| crystal | case | theory | remark | average length of the stretching bonds [angstrom] | k∥ (Cartesian, interatomic, along the bond) [eV/Å²] |
|---|---|---|---|---|---|
| clean Ru(0001) | band of the antisymmetric Ru-N stretch of NH bonded to three Ru (2 modes per cell) at the reacting site after the step NH2* → NH* + H* (earlier: NH2 is adsorbed alone), 1.0 nm² cell | r2SCAN+rVV10 | the product may have lower forms | 2.008 | 10.1 |